DFT results

formula	space group	case	functional	remark	substitution energy E_sub [eV]
Y6ZnTe2	P-62m	Se substituting for Te, 1 in 6	BEEF-vdW	doubtful: it includes the strain energy of another functional's geometry	-0.21
α-As2Te3	C2/m, no. 12	aluminum incorporated on the arsenic sublattice (3-fold site), substituted fraction x = 1/12	MACE-MPA-0+D3(BJ) (machine-learned potential)	-	-0.52
stannite CdCu2GeTe4	-	rhodium incorporated on the cadmium sublattice, substituted fraction x = 1/4	DFT (PBEsol)	-	0.94
AgNa2P	Cmcm, no. 63	potassium incorporated on the sodium sublattice, substituted fraction x = 1/16	DFT (LDA)	doubtful: it includes the strain energy of another functional's geometry	0.20